{"compound": "VRh6Pt", "space_group": "P4/mmm, #123", "method": "r2SCAN meta-GGA", "color coordinate L*": 91, "a*": 0.00, "CIELAB b*": 2, "C*": 2}
{"compound": "PbB5O7F3", "space_group": "Cmc2_1, #36", "method": "r2SCAN meta-GGA", "shear modulus [GPa]": 28.3, "modulus of elasticity [GPa]": 68.0, "Poisson's ratio σ": 0.20, "theoretical density [g/cm3]": 4.01, "bulk modulus (K) [GPa]": 32.8, "universal anisotropy factor A_U": 7.0}
{"compound": "HfAg2", "space_group": "I4/mmm, #139", "method": "r2SCAN meta-GGA", "DOS at E_F with SOC [per eV per atom]": 0.30}
{"compound": "WCo2", "space_group": "P6_3/mmc, #194", "method": "r2SCAN meta-GGA", "first-neighbor distance r(Co–Co) [Å]": 2.29, "NN W–Co separation [Å]": 2.73}
{"compound": "V6Cr5Ru", "space_group": "Immm, #71", "method": "r2SCAN meta-GGA", "formation energy per atom [eV/atom]": -0.10}
{"compound": "Li2AgBr3", "space_group": "Imm2, #44", "method": "r²SCAN+rVV10", "electron density-of-states effective mass [m_e]": 0.39, "electron effective density of states (Nc) at 300 K [cm⁻³]": 6.2e+18, "energy separation to the next conduction band [eV]": 2.81, "hole effective mass m_p* [m_e]": 2.3, "density of states effective mass of holes [m_e]": 6.0, "valence band effective density of states N_v at 300 K [cm⁻³]": 3.7e+20}
{"compound": "CoNi6Sn", "space_group": "P-6m2, #187", "method": "r2SCAN meta-GGA", "cell volume per atom [Å³ per atom]": 11.6}
{"compound": "K2AgCl4", "space_group": "P4/mmm, #123", "method": "r²SCAN+rVV10", "zz component of the Cl electric-field-gradient tensor in its principal axis system [×10²¹ V/m²]": 14.6, "asymmetry parameter of the electric field gradient at Cl": 0.08, "magnitude of the Cl quadrupole coupling constant [MHz]": 28.9, "highest nuclear quadrupole resonance frequency of chlorine [MHz]": 14.5}
{"compound": "LaTiTaGe2", "space_group": "I-4m2, #119", "method": "r2SCAN meta-GGA", "NN Ta–Ge separation [Å]": 2.66, "NN Ti–Ge separation [Å]": 2.66, "NN La–Ge separation [Å]": 3.22}
{"compound": "AlZr6N4", "space_group": "Cmcm", "method": "r2SCAN meta-GGA", "NN Zr–N separation [Å]": 2.23, "NN Al–Zr separation [Å]": 2.73}
{"compound": "WCr2Al", "space_group": "Imm2", "method": "r2SCAN meta-GGA", "resistivity × MFP, worst axis [×10⁻¹⁶ Ω m²]": 709}
{"compound": "NaTlCl4", "space_group": "I4_1/a, #88", "method": "r²SCAN+rVV10", "zz component of the Cl electric-field-gradient tensor in its principal axis system [×10²¹ V/m²]": 19.9, "asymmetry parameter of the electric field gradient at Cl": 0.09, "magnitude of the Cl quadrupole coupling constant [MHz]": 39.4, "highest nuclear quadrupole resonance frequency of chlorine [MHz]": 19.7}
{"compound": "RbNiRuBr6", "space_group": "P312, #149", "method": "r²SCAN+U+rVV10", "NN Ru–Br separation [Å]": 2.51, "NN Ni–Br separation [Å]": 2.55, "NN Rb–Br separation [Å]": 3.37}
{"compound": "AcCoIO6", "space_group": "P312, #149", "method": "r2SCAN meta-GGA", "magnitude of the Co spin magnetic moment with spin-orbit coupling [μ_B]": 2.57}
{"compound": "chalcopyrite-type ZnSnP2", "method": "GW (G0W0@r²SCAN)", "calculated direct band gap [eV]": 1.66, "Z factor at the valence band edge": 0.76, "renormalisation factor Z at the conduction-band minimum": 0.78, "calculated energy gap including spin-orbit interaction [eV]": 1.64, "calculated direct gap E_g,dir with spin-orbit coupling included [eV]": 1.64, "measured": "band gap 1.45 eV (chalcopyrite)"}
{"compound": "tetragonal Bi4Ti3O12", "method": "GW (G0W0@r²SCAN)", "calculated direct band gap [eV]": 3.46, "Z factor at the valence band edge": 0.73, "renormalisation factor Z at the conduction-band minimum": 0.82, "calculated energy gap including spin-orbit interaction [eV]": 2.16, "calculated direct gap E_g,dir with spin-orbit coupling included [eV]": 2.99, "measured": "Bi4Ti3O12 (phase not stated): band gap 3.2 eV"}